Calculated properties

compound  symmetry  system  method  work function φ [eV]
rhombohedral Pd6Ca2Si  #166  (0001) surface, 10.1 Å thick  r2SCAN  4.48
orthorhombic Al2MoTi  #44  (010) surface, 12.6 Å thick  HSE06  4.26